Computed values

compound; space group; case; functional; remark; result
In; I4/mmm; -; DFT (PBEsol); -; average DOS within approximately ±0.4 eV of the Fermi level 0.486 states/eV per atom
Cd2Sn2PSb3; C2; -; DFT (PBEsol); -; bulk modulus K 47 GPa
Ag2Cu4Al (11-20) surface; R3m; 4.1 Å thin film; r2SCAN meta-GGA; -; "avg. NN distance rNN 2.495 Å; film thickness measured between the outermost atomic centers 2.977 Å; min. internuclear distance 2.316 Å"
LiFeSn2O6 (001) surface; C2/c; 11.0 Å thin film; HSE06 hybrid DFT; not the ground state; computed band-gap energy 2.6 eV